{"formula": "nitrided SiO2 on the (0001) and (000-1) faces of 4H-SiC", "case": "C atom (bonded to 1 H at 1.10 Å and 3 Si at 1.90 to 2.15 Å; 2.2 Å from the defect's centre; 0.9 Å into the amorphous SiO2 from the interface at the Si face (0001) of 4H-SiC) at an O vacancy (charge +1; spin moment 1 μB; 2.0 Å into the amorphous SiO2 from the interface at the Si face (0001) of 4H-SiC) in a stack", "xc": "r2SCAN ΔSCF on HSE06 geometries", "remark": "atoms' shifts narrowly missed their lab check; one small model of the interface; the mean of any spin-split line; atoms move off their sites; the carrier is trapped on other atoms nearby; includes this model's interface dipole", "core-level C 1s binding-energy shift (relative to the mean line inside the 4H-SiC without the defect) [eV]": 0.84}
{"formula": "a-Al2O3 (7.2 OH/nm²)", "case": "C atom (bonded to 3 H and N; one of 6 alike) of intact adsorbed ZrCp(NMe2)3, adsorbed at a surface density of 0.45 × 10¹⁴ per cm²", "xc": "PBEsol ΔSCF on r2SCAN+rVV10 geometries", "remark": "not checked against measurements; one small patch, and a learned potential made the glass; the surface is metastable, as it has a lower form; at best metastable, as a reacted form is lower; a bond of the surface opens", "core-level C 1s binding-energy shift (relative to C bonded to 3 H and N in gaseous ZrCp(NMe2)3) [eV]": -0.01}